Relaxed structures from a DFT study of interstitial C near the interface of Al2O3 on 4H-SiC(0001)

They can include metastable forms and reference structures, such as a clean host or a free molecule. Learned potentials proposed many of the starting structures, and made any amorphous part.

A periodic cell (Al50C76H4O81Si75, charge -2), relaxed in r2SCAN:
286
Lattice="11.0974 0 0 -0.4268 11.0892 0 0.2194 0.2714 24.2736" pbc="T T T"
C 4.254 4.423 0.144
C 8.167 0.823 0.177
C 10.309 3.062 0.232
C 7.3 3.743 0.219
C 0.374 8.212 0.181
C 8.598 8.912 0.203
C 0.027 0.075 0.331
C 5.151 1.518 0.344
C 2.218 2.291 0.334
C 6.437 6.638 0.265
C 3.387 7.494 0.303
C 5.526 9.723 0.297
C 1.268 5.216 0.365
C 9.422 5.966 0.421
C 2.547 10.432 0.352
Si 4.702 6.175 0.748
Si 6.819 8.411 0.74
Si 8.589 2.529 0.817
Si 5.584 3.277 0.831
Si 1.654 7.015 0.848
Si 6.47 0.304 0.875
Si 0.452 1.822 0.867
Si 7.691 5.45 0.907
Si 9.852 7.704 0.939
Si 3.881 9.198 0.947
Si 0.833 9.871 0.905
Si 8.961 10.667 0.854
Si 3.463 1.042 0.999
Si 2.618 4.027 0.961
Si 10.675 4.735 1.035
C 4.698 6.213 2.714
C 6.866 8.439 2.711
C 6.449 0.315 2.782
C 3.453 1.042 2.847
C 0.475 1.793 2.777
C 8.579 2.525 2.752
C 5.578 3.267 2.755
C 2.593 4.005 2.828
C 7.705 5.465 2.803
C 1.702 6.954 2.778
C 9.839 7.703 2.822
C 3.858 9.181 2.819
C 0.879 9.907 2.802
C 8.992 10.654 2.765
C 10.691 4.733 2.877
Si 1.732 0.542 3.42
Si 9.847 1.293 3.389
Si 6.87 2.038 3.388
Si 3.889 2.779 3.43
Si 0.887 3.503 3.447
Si 8.973 4.236 3.437
Si 5.986 4.994 3.386
Si 3.011 5.747 3.4
Si 0.019 6.474 3.447
Si 8.122 7.206 3.393
Si 5.158 7.932 3.362
Si 2.152 8.671 3.421
Si 10.265 9.426 3.418
Si 7.287 10.152 3.384
Si 4.32 10.896 3.429
C 1.738 0.545 5.316
C 9.85 1.293 5.299
C 6.862 2.032 5.297
C 3.881 2.77 5.322
C 0.89 3.502 5.333
C 8.987 4.242 5.328
C 5.996 4.99 5.295
C 3.017 5.731 5.307
C 0.028 6.466 5.335
C 8.133 7.206 5.301
C 5.156 7.938 5.284
C 2.163 8.675 5.319
C 10.273 9.428 5.313
C 7.288 10.155 5.293
C 4.305 10.897 5.319
Si 6.44 0.3 5.92
Si 3.449 1.04 5.93
Si 0.46 1.775 5.936
Si 8.562 2.518 5.931
Si 5.59 3.268 5.926
Si 2.599 4.004 5.936
Si 10.7 4.736 5.943
Si 7.706 5.482 5.922
Si 4.726 6.222 5.925
Si 1.739 6.953 5.944
Si 9.84 7.702 5.928
Si 6.856 8.433 5.922
Si 3.877 9.167 5.928
Si 0.886 9.907 5.935
Si 8.992 10.656 5.921
C 6.433 0.294 7.808
C 3.45 1.04 7.818
C 0.468 1.772 7.824
C 8.56 2.516 7.822
C 5.595 3.268 7.816
C 2.602 3.998 7.827
C 10.705 4.732 7.829
C 7.719 5.485 7.809
C 4.73 6.22 7.821
C 1.744 6.945 7.833
C 9.849 7.703 7.809
C 6.857 8.433 7.815
C 3.875 9.171 7.828
C 0.894 9.9 7.823
C 8.994 10.656 7.811
Si 8.129 0.786 8.443
Si 5.164 1.538 8.431
Si 10.272 2.998 8.439
Si 4.312 4.493 8.449
Si 9.425 5.984 8.444
Si 8.563 8.929 8.445
Si 10.711 11.128 8.442
Si 2.179 2.273 8.452
Si 7.298 3.775 8.458
Si 1.319 5.221 8.463
Si 6.443 6.706 8.459
Si 3.45 7.447 8.464
Si 0.459 8.172 8.455
Si 5.583 9.66 8.464
Si 2.596 10.408 8.46
C 8.111 0.779 10.337
C 5.166 1.548 10.302
C 10.262 2.982 10.319
C 4.316 4.486 10.346
C 9.445 5.997 10.314
C 6.452 6.7 10.345
C 8.563 8.934 10.324
C 10.72 11.111 10.328
C 2.189 2.277 10.364
C 7.309 3.793 10.373
C 1.321 5.203 10.368
C 3.444 7.442 10.366
C 0.471 8.156 10.35
C 5.577 9.654 10.369
C 2.598 10.418 10.367
Si 0.465 1.758 10.909
Si 8.545 2.501 10.898
Si 5.609 3.264 10.936
Si 10.682 4.725 10.936
Si 8.988 10.653 10.918
Si 6.399 0.294 10.982
Si 3.48 1.06 10.965
Si 2.613 4 10.961
Si 7.774 5.537 11.032
Si 4.752 6.217 10.957
Si 1.74 6.917 10.982
Si 9.846 7.717 10.968
Si 6.863 8.42 11.001
Si 3.872 9.166 10.972
Si 0.897 9.871 10.966
H 0.495 1.713 12.381
H 4.724 6.19 12.448
O 10.585 4.668 12.517
O 9.065 10.737 12.548
O 6.187 0.351 12.612
O 3.631 1.148 12.637
O 8.43 2.442 12.555
O 5.598 3.192 12.604
O 2.76 4.014 12.641
O 1.821 6.869 12.645
O 9.74 7.889 12.621
O 6.9 8.283 12.598
O 3.772 9.265 12.621
O 0.878 9.65 12.608
O 7.994 5.7 12.658
Al 4.264 10.835 13.495
Al 3.985 2.886 13.586
Al 8.105 7.424 13.558
Al 9.587 1.051 13.75
Al 9.359 4.124 13.654
Al 1.988 8.49 13.714
Al 10.182 9.423 13.72
Al 6.914 2.359 13.756
Al 2.556 5.439 13.945
O 10.338 2.635 14.114
O 10.521 11.129 14.378
O 7.984 1.023 14.595
O 5.15 1.927 14.621
O 7.76 3.77 14.581
O 8.681 8.922 14.61
O 2.713 10.168 14.595
O 3.955 4.411 14.719
O 2.899 7.108 14.722
O 2.064 1.759 14.818
O 0.455 8.723 14.816
Al 1.118 11.132 14.906
Al 0.712 2.852 15.042
O 1.257 4.596 14.964
O 9.771 5.279 14.993
O 5.2 10.439 15.133
O 7.575 6.81 15.208
Al 7.954 5.144 15.736
Al 6.743 11.16 15.788
Al 0.107 5.531 15.998
Al 3.849 9.631 16.068
Al 8.138 8.339 16.202
Al 4.808 1.409 16.259
Al 4.513 4.435 16.398
Al 2.887 7.185 16.486
O 10.98 2.427 16.603
O 0.577 10.773 16.62
O 6.312 4.386 16.717
O 1.062 6.86 16.66
Al 0.353 8.535 16.666
O 4.552 8.028 16.815
O 2.32 8.911 16.833
O 6.473 1.403 16.864
O 7.486 10.035 16.911
O 9.704 8.023 17.024
O 3.483 11.161 16.961
O 4.103 2.823 17.083
O 3.314 5.55 17.242
O 8.989 5.115 17.272
Al 0.26 1.046 17.653
Al 6.931 2.957 17.694
O 0.386 4.724 17.652
O 7.311 7.506 17.714
Al 10.088 3.605 17.754
Al 1.93 10.501 17.799
O 8.616 2.653 18.109
Al 5.655 7.821 18.215
Al 8.848 6.672 18.252
O 1.92 1.165 18.355
Al 1.933 5.181 18.385
Al 3.357 2.177 18.544
O 0.555 9.073 18.567
O 9.712 11.193 18.602
Al 7.183 10.323 18.713
O 5.549 9.589 18.786
O 10.788 2.521 19.143
O 2.446 3.59 19.178
O 4.707 1.269 19.322
O 6.273 3.48 19.317
O 5.365 6.338 19.321
O 2.694 10.06 19.286
Al 9.213 1.468 19.436
Al 9.986 9.236 19.358
O 7.443 0.857 19.511
O 9.885 7.381 19.51
O 8.266 5.579 19.637
Al 4.31 10.55 19.624
O 1.813 6.443 19.673
Al 1.847 8.473 19.787
O 8.213 9.368 19.757
Al 6.624 5.14 19.908
Al 1.134 2.791 20.118
Al 6.026 2.065 20.419
O 3.528 8.175 20.427
Al 4.196 6.618 20.682
Al 9.461 6.271 20.905
O 10.449 9.799 21.001
O 1.667 1.331 21.053
O 9.739 1.281 21.221
O 0.684 4.129 21.156
Al 1.472 5.781 21.44
O 4.259 10.845 21.4
Al 11.254 0.341 21.527
O 4.558 2.549 21.549
O 3.312 5.287 21.483
O 1.512 8.924 21.501
Al 7.812 8.965 21.528
O 6.555 5.017 21.709
O -0.055 6.81 21.735
C 5.907 8.466 21.747
O 7.304 2.363 21.771
O 8.287 7.193 21.781
O 5.305 7.133 21.89
Al 3.3 1.209 22.042
O 9.308 4.619 21.982
Al 3.189 9.185 22.021
O 7.186 10.673 21.986
Al 8.383 1.056 22.421
Al -0.042 8.59 22.416
Al 7.714 3.953 22.508
Al 3.962 3.983 22.566
Al 6.807 6.743 22.602
Al 5.651 10.072 22.602
Al 10.859 4.13 22.714
O 9.205 9.151 23.033
O 2.762 2.629 23.146
O 2.788 10.798 23.142
O 0.366 0.326 23.188
O 1.24 5.17 23.216
O 3.275 7.899 23.183
H 5.39 1.777 23.521
H 9.676 6.27 23.605

A periodic cell (Al50C76H4O81Si75, charge +2), relaxed in r2SCAN:
286
Lattice="11.0974 0 0 -0.4268 11.0892 0 0.2194 0.2714 24.2736" pbc="T T T"
C 8.147 0.82 0.137
C 10.294 3.086 0.246
C 7.275 3.751 0.216
C 4.218 4.449 0.213
C 5.553 9.634 0.211
C 0.033 0.104 0.283
C 5.131 1.521 0.324
C 6.44 6.655 0.283
C 3.385 7.522 0.291
C 0.425 8.195 0.262
C 8.673 8.921 0.303
C 2.555 10.481 0.316
C 2.149 2.341 0.448
C 1.257 5.242 0.413
C 9.424 5.981 0.45
Si 6.448 0.275 0.824
Si 8.571 2.535 0.818
Si 4.69 6.197 0.802
Si 6.858 8.402 0.821
Si 0.406 1.842 0.94
Si 5.562 3.275 0.851
Si 7.694 5.449 0.935
Si 1.684 7.008 0.922
Si 3.89 9.208 0.925
Si 0.84 9.905 0.906
Si 8.975 10.7 0.866
Si 3.454 1.078 1.011
Si 9.888 7.689 1.032
Si 2.588 4.058 1.067
Si 10.668 4.743 1.082
C 6.435 0.299 2.738
C 8.564 2.524 2.745
C 4.694 6.225 2.732
C 6.878 8.438 2.732
C 3.436 1.059 2.849
C 0.447 1.8 2.818
C 5.565 3.268 2.759
C 7.698 5.465 2.812
C 1.718 6.962 2.812
C 3.855 9.201 2.794
C 0.877 9.926 2.791
C 8.992 10.671 2.763
C 2.579 4.025 2.895
C 10.683 4.738 2.909
C 9.85 7.7 2.872
Si 1.719 0.555 3.444
Si 9.828 1.301 3.423
Si 6.856 2.029 3.382
Si 5.982 4.992 3.407
Si 8.126 7.197 3.431
Si 5.152 7.944 3.379
Si 2.152 8.689 3.433
Si 10.263 9.439 3.437
Si 7.284 10.162 3.39
Si 4.31 10.908 3.429
Si 3.88 2.787 3.462
Si 0.871 3.508 3.497
Si 8.961 4.231 3.46
Si 3.013 5.758 3.456
Si 0.027 6.471 3.492
C 1.727 0.545 5.327
C 9.834 1.291 5.319
C 6.85 2.022 5.29
C 3.872 2.768 5.339
C 8.974 4.235 5.343
C 5.988 4.985 5.304
C 3.013 5.733 5.34
C 8.125 7.198 5.319
C 5.146 7.937 5.285
C 2.154 8.677 5.32
C 10.264 9.429 5.321
C 7.279 10.153 5.29
C 4.295 10.897 5.313
C 0.878 3.501 5.365
C 0.023 6.46 5.361
Si 6.429 0.295 5.924
Si 3.439 1.038 5.942
Si 8.546 2.512 5.948
Si 5.582 3.259 5.939
Si 7.695 5.474 5.946
Si 4.723 6.217 5.943
Si 9.833 7.699 5.947
Si 6.848 8.43 5.929
Si 3.866 9.167 5.93
Si 0.876 9.906 5.946
Si 8.978 10.653 5.935
Si 0.447 1.773 5.958
Si 2.591 4.001 5.964
Si 10.686 4.731 5.972
Si 1.73 6.953 5.965
C 6.421 0.283 7.811
C 3.44 1.031 7.823
C 0.455 1.764 7.839
C 8.546 2.507 7.837
C 5.587 3.254 7.827
C 2.593 3.987 7.849
C 7.705 5.474 7.832
C 4.725 6.206 7.83
C 1.726 6.933 7.844
C 9.833 7.693 7.825
C 6.844 8.422 7.817
C 3.859 9.157 7.822
C 0.878 9.888 7.827
C 8.978 10.645 7.82
C 10.689 4.723 7.852
Si 8.116 0.777 8.448
Si 5.153 1.524 8.437
Si 2.581 10.398 8.449
Si 10.697 11.119 8.439
Si 2.168 2.26 8.464
Si 10.258 2.989 8.455
Si 7.284 3.761 8.475
Si 4.306 4.478 8.463
Si 1.303 5.204 8.48
Si 9.41 5.972 8.464
Si 6.429 6.699 8.471
Si 3.435 7.425 8.45
Si 0.443 8.159 8.463
Si 8.547 8.917 8.45
Si 5.566 9.644 8.451
C 5.158 1.524 10.314
C 10.252 2.97 10.339
C 9.424 5.981 10.342
C 3.419 7.401 10.337
C 8.539 8.918 10.338
C 10.703 11.098 10.319
C 8.099 0.766 10.35
C 2.179 2.254 10.382
C 7.296 3.774 10.397
C 4.311 4.459 10.365
C 1.303 5.173 10.388
C 6.432 6.693 10.368
C 0.449 8.137 10.364
C 5.545 9.627 10.353
C 2.577 10.4 10.351
Si 0.452 1.739 10.907
Si 8.54 2.49 10.914
Si 3.828 9.116 10.909
Si 0.876 9.862 10.939
Si 8.979 10.639 10.897
Si 6.386 0.259 10.955
Si 3.471 1.035 10.957
Si 5.602 3.234 10.96
Si 2.609 3.974 10.976
Si 10.663 4.709 10.966
Si 7.745 5.517 11.034
Si 4.727 6.196 10.959
Si 1.723 6.886 10.968
Si 9.824 7.7 10.975
Si 6.829 8.418 10.998
H 0.468 1.674 12.385
H 4.678 6.187 12.455
O 9.088 10.713 12.54
O 6.199 0.22 12.6
O 3.647 1.086 12.645
O 8.467 2.444 12.587
O 5.609 3.115 12.634
O 10.541 4.675 12.555
O 1.814 6.831 12.634
O 6.861 8.349 12.631
O 3.662 9.152 12.554
O 0.836 9.663 12.594
O 2.781 3.975 12.659
O 7.919 5.705 12.673
O 9.689 7.884 12.654
Al 4.192 10.703 13.373
Al 8.069 7.36 13.483
Al 4.005 2.826 13.621
Al 1.991 8.441 13.64
Al 10.215 9.446 13.635
Al 9.628 1.057 13.717
Al 9.374 4.046 13.693
Al 6.929 2.294 13.798
Al 2.606 5.419 13.904
O 10.371 2.606 14.157
O 10.546 11.117 14.383
O 7.98 0.863 14.495
O 8.475 9.103 14.528
O 2.706 10.133 14.529
O 7.771 3.711 14.639
Al 7.018 10.268 14.62
O 5.244 1.898 14.694
O 3.978 4.372 14.742
O 2.921 7.086 14.704
O 0.426 8.65 14.741
O 2.119 1.775 14.791
O 5.222 10.07 14.761
Al 1.184 11.143 14.775
Al 0.763 2.865 15.029
O 1.309 4.593 14.953
O 9.793 5.155 15.12
O 7.762 6.825 15.218
Al 7.99 5.105 15.746
Al 3.936 9.507 15.887
Al 0.19 5.515 15.976
Al 8.168 8.355 16.211
Al 4.896 1.443 16.316
Al 4.486 4.434 16.42
Al 2.912 7.146 16.465
O 7.164 9.887 16.451
O 0.773 10.722 16.517
O 11.042 2.431 16.626
Al 0.464 8.621 16.564
O 1.057 6.886 16.654
O 4.615 7.926 16.745
O 6.281 4.414 16.788
O 2.42 8.884 16.778
O 3.723 11.048 16.856
O 9.759 8.527 17.026
O 4.142 2.82 17.159
O 6.404 1.413 17.274
O 3.291 5.538 17.278
O 8.837 5.011 17.39
Al 0.498 0.999 17.475
O 0.333 4.753 17.651
O 7.333 7.491 17.71
Al 2.145 10.481 17.707
Al 6.484 10.861 17.697
Al 6.898 3.083 17.846
Al 10.071 3.571 17.77
O 2.101 1.146 18.233
Al 5.66 7.889 18.17
O 8.543 2.57 18.252
Al 1.874 5.251 18.4
Al 8.634 6.485 18.385
O 0.64 9.02 18.52
Al 3.373 2.248 18.624
O 5.421 9.702 18.598
O 10.092 11.239 18.553
Al 9.984 9.202 18.837
O 7.596 11.086 19.11
O 10.731 2.643 19.205
O 2.408 3.633 19.222
Al 9.413 1.347 19.307
C 8.101 9.778 19.295
O 2.708 10.073 19.309
O 9.717 7.386 19.433
O 6.092 3.598 19.453
O 4.703 1.279 19.565
O 5.355 6.621 19.55
O 1.68 6.494 19.684
Al 4.31 10.523 19.719
O 8.117 5.577 19.811
Al 1.761 8.494 19.806
Al 6.443 5.271 20.003
O 7.421 9.073 20.049
Al 1.046 2.911 20.136
O 3.316 8.219 20.646
Al 5.614 2.381 20.692
O 9.997 9.76 20.832
O 1.472 1.382 20.991
Al 9.413 6.35 20.952
Al 4.377 6.993 21.116
O 9.57 1.185 21.151
O 0.688 4.227 21.211
Al 1.492 5.866 21.425
Al 11.116 0.24 21.462
O 1.262 9.23 21.506
O 4.515 10.342 21.459
O 3.381 5.556 21.618
Al 8.504 9.143 21.643
O 4.188 2.693 21.681
O 11.024 6.889 21.73
O 7.107 2.345 21.751
O 6.428 5.181 21.816
O 8.288 7.371 21.881
O 5.695 7.906 21.943
O 9.256 4.703 22.016
Al 2.964 9.395 22.073
O 7.294 10.409 22.096
Al 2.754 1.473 22.245
Al 8.246 1 22.404
Al 7.658 3.992 22.527
Al 5.743 9.643 22.533
Al 0.061 8.471 22.636
Al 3.74 4.172 22.712
Al 6.829 6.786 22.655
Al 10.845 4.218 22.765
O 0.416 0.479 23.117
O 3.419 8.059 23.133
O 2.726 10.998 23.055
O 2.429 2.882 23.244
O 1.222 5.303 23.241
O 9.456 9.194 23.165
H 5.309 1.769 23.506
H 9.684 6.292 23.636

A periodic cell (Al50C76H4O81Si75, charge +2), relaxed in r2SCAN:
286
Lattice="11.0974 0 0 -0.4268 11.0892 0 0.2194 0.2714 24.2736" pbc="T T T"
C 8.179 0.777 0.133
C 10.316 3.061 0.221
C 7.309 3.731 0.221
C 4.278 4.422 0.181
C 6.487 6.64 0.246
C 5.593 9.61 0.188
C 0.058 0.068 0.286
C 5.173 1.498 0.316
C 3.423 7.49 0.279
C 0.47 8.161 0.291
C 8.72 8.893 0.33
C 2.59 10.456 0.291
C 2.207 2.315 0.38
C 1.287 5.21 0.383
C 9.46 5.962 0.447
Si 6.482 0.251 0.819
Si 8.6 2.505 0.807
Si 4.734 6.169 0.778
Si 6.895 8.379 0.813
Si 0.453 1.821 0.887
Si 5.602 3.251 0.852
Si 7.729 5.428 0.924
Si 1.726 6.97 0.923
Si 3.923 9.183 0.906
Si 0.878 9.883 0.906
Si 9.008 10.677 0.888
Si 3.49 1.054 0.987
Si 2.633 4.03 1.01
Si 10.702 4.714 1.069
Si 9.93 7.659 1.056
C 6.462 0.276 2.731
C 8.591 2.502 2.734
C 4.727 6.204 2.712
C 6.905 8.418 2.724
C 3.464 1.038 2.828
C 0.481 1.781 2.781
C 5.594 3.248 2.755
C 7.725 5.449 2.803
C 1.749 6.936 2.808
C 3.883 9.181 2.777
C 0.906 9.906 2.788
C 9.016 10.649 2.773
C 2.609 4.003 2.854
C 10.71 4.717 2.895
C 9.88 7.678 2.884
Si 1.747 0.539 3.429
Si 9.86 1.286 3.41
Si 6.883 2.008 3.376
Si 3.904 2.767 3.443
Si 8.988 4.212 3.449
Si 6.01 4.973 3.399
Si 3.044 5.731 3.438
Si 8.151 7.178 3.431
Si 5.177 7.925 3.368
Si 2.18 8.669 3.425
Si 10.292 9.421 3.441
Si 7.307 10.143 3.392
Si 4.334 10.889 3.418
Si 0.902 3.487 3.473
Si 0.057 6.447 3.492
C 1.746 0.533 5.315
C 9.857 1.28 5.307
C 6.87 2.008 5.283
C 3.89 2.755 5.324
C 0.9 3.487 5.346
C 8.994 4.223 5.332
C 6.008 4.973 5.296
C 3.034 5.717 5.325
C 8.144 7.186 5.316
C 5.165 7.925 5.276
C 2.175 8.664 5.313
C 10.285 9.417 5.321
C 7.297 10.139 5.288
C 4.313 10.883 5.303
C 0.045 6.446 5.358
Si 6.446 0.283 5.92
Si 3.457 1.026 5.933
Si 0.468 1.762 5.948
Si 8.566 2.5 5.939
Si 5.6 3.247 5.929
Si 7.714 5.462 5.94
Si 4.74 6.205 5.935
Si 9.852 7.687 5.945
Si 6.864 8.419 5.928
Si 3.885 9.155 5.926
Si 0.896 9.895 5.942
Si 8.997 10.643 5.931
Si 2.609 3.987 5.952
Si 10.706 4.717 5.963
Si 1.752 6.94 5.959
C 6.431 0.277 7.807
C 3.451 1.024 7.816
C 0.467 1.758 7.83
C 8.558 2.501 7.829
C 5.597 3.248 7.818
C 2.603 3.981 7.837
C 10.701 4.717 7.845
C 7.718 5.467 7.824
C 4.734 6.201 7.823
C 1.74 6.929 7.84
C 9.845 7.688 7.822
C 6.855 8.416 7.816
C 3.871 9.152 7.819
C 0.891 9.882 7.825
C 8.989 10.64 7.816
Si 8.124 0.773 8.445
Si 5.163 1.519 8.433
Si 10.269 2.984 8.449
Si 8.558 8.913 8.449
Si 2.592 10.393 8.45
Si 10.707 11.114 8.435
Si 2.179 2.255 8.456
Si 7.295 3.756 8.467
Si 4.314 4.473 8.455
Si 1.315 5.201 8.471
Si 9.421 5.97 8.461
Si 6.439 6.691 8.463
Si 3.447 7.423 8.453
Si 0.452 8.155 8.463
Si 5.575 9.641 8.452
C 8.099 0.769 10.348
C 5.16 1.526 10.31
C 10.256 2.972 10.333
C 9.428 5.987 10.342
C 3.426 7.407 10.345
C 8.541 8.922 10.337
C 10.705 11.1 10.317
C 2.182 2.255 10.372
C 7.299 3.775 10.389
C 4.312 4.46 10.355
C 1.309 5.178 10.377
C 6.437 6.687 10.356
C 0.448 8.138 10.368
C 5.548 9.629 10.355
C 2.581 10.4 10.355
Si 0.456 1.742 10.904
Si 8.541 2.493 10.907
Si 3.834 9.124 10.929
Si 0.877 9.864 10.941
Si 8.978 10.645 10.896
Si 6.385 0.262 10.966
Si 3.471 1.038 10.957
Si 5.603 3.237 10.95
Si 2.608 3.977 10.965
Si 10.671 4.714 10.955
Si 7.75 5.518 11.03
Si 4.733 6.194 10.955
Si 1.726 6.891 10.969
Si 9.819 7.709 10.989
Si 6.828 8.412 10.989
H 0.473 1.681 12.382
O 10.556 4.69 12.542
H 4.689 6.179 12.451
O 9.082 10.737 12.54
O 6.179 0.24 12.605
O 3.633 1.103 12.642
O 8.46 2.46 12.581
O 5.6 3.14 12.625
O 2.762 3.986 12.649
O 1.805 6.843 12.637
O 6.838 8.31 12.609
O 3.666 9.181 12.579
O 0.821 9.664 12.595
O 7.934 5.7 12.675
O 9.652 7.922 12.678
Al 4.195 10.736 13.403
Al 8.035 7.372 13.484
Al 3.985 2.847 13.603
Al 10.178 9.5 13.632
Al 9.603 1.101 13.708
Al 9.361 4.085 13.668
Al 1.96 8.467 13.652
Al 6.904 2.339 13.8
Al 2.571 5.432 13.906
O 10.358 2.645 14.147
O 10.519 11.158 14.385
O 7.966 0.95 14.52
O 7.751 3.755 14.626
O 8.386 9.208 14.597
O 2.672 10.148 14.558
O 5.194 1.916 14.672
O 3.948 4.396 14.729
O 2.862 7.105 14.722
O 2.104 1.773 14.814
O 0.366 8.7 14.755
Al 1.138 11.158 14.843
O 5.205 10.156 14.867
Al 7.002 10.408 14.852
Al 0.746 2.86 15.037
O 1.285 4.598 14.966
O 9.773 5.205 15.077
O 7.752 6.887 15.232
Al 7.983 5.153 15.718
Al 3.873 9.562 15.947
Al 0.154 5.526 15.971
Al 8.127 8.439 16.245
Al 4.823 1.444 16.29
Al 4.438 4.438 16.414
Al 2.831 7.169 16.478
O 11.015 2.405 16.61
Al 0.395 8.659 16.57
O 0.641 10.727 16.584
O 0.967 6.921 16.657
O 7.22 10.048 16.663
O 6.236 4.453 16.767
O 4.537 7.962 16.796
O 2.342 8.907 16.795
O 3.596 11.093 16.904
O 6.361 1.465 17.149
O 4.049 2.822 17.134
O 9.689 8.573 17.114
O 8.859 5.076 17.34
O 3.235 5.552 17.269
Al 0.292 0.988 17.592
Al 10.078 3.551 17.722
O 0.325 4.738 17.651
O 7.278 7.486 17.694
Al 6.89 3.087 17.756
Al 2.029 10.485 17.764
Al 6.526 11.07 17.944
O 8.566 2.65 18.11
Al 5.577 7.829 18.204
O 1.942 1.117 18.323
Al 8.64 6.492 18.349
Al 1.866 5.207 18.415
O 9.699 11.155 18.516
Al 3.296 2.2 18.595
O 0.617 9.061 18.566
O 5.438 9.741 18.637
Al 9.994 9.234 18.91
O 10.718 2.495 19.149
O 2.367 3.602 19.225
O 2.678 10.035 19.33
Al 9.154 1.408 19.384
O 6.168 3.537 19.395
O 9.68 7.429 19.427
O 7.362 0.854 19.501
O 4.6 1.239 19.485
O 5.28 6.491 19.519
O 7.929 9.421 19.529
C 7.065 8.655 19.603
O 1.667 6.464 19.693
Al 4.264 10.533 19.706
O 8.102 5.606 19.784
Al 1.763 8.452 19.823
Al 6.437 5.193 19.974
Al 1.013 2.846 20.125
Al 5.915 2.11 20.474
O 3.342 8.177 20.625
O 10.036 9.799 20.779
Al 9.401 6.363 20.936
O 1.529 1.368 21.029
Al 4.369 6.918 21.097
O 9.618 1.205 21.185
O 0.625 4.184 21.178
Al 1.5 5.79 21.424
O 4.531 10.33 21.44
Al 11.161 0.276 21.469
O 1.283 9.153 21.523
O 4.423 2.58 21.612
O 3.396 5.472 21.606
O 11.011 6.862 21.719
O 8.247 7.482 21.744
Al 8.647 9.22 21.718
O 7.208 2.36 21.796
O 6.438 5.185 21.799
O 5.683 7.89 21.9
O 9.225 4.756 22.018
O 7.325 10.353 21.996
Al 2.983 1.46 22.136
Al 2.988 9.354 22.062
Al 8.282 0.989 22.399
Al 7.65 3.984 22.535
Al 5.764 9.619 22.511
Al 3.929 4.075 22.637
Al 6.85 6.8 22.607
Al 10.813 4.22 22.747
Al 0.139 8.394 22.685
O 2.741 10.968 23.028
O 0.333 0.354 23.129
O 3.437 8.014 23.12
O 2.585 2.834 23.173
O 1.2 5.284 23.218
O 9.537 9.12 23.2
H 5.37 1.761 23.495
H 9.72 6.29 23.634
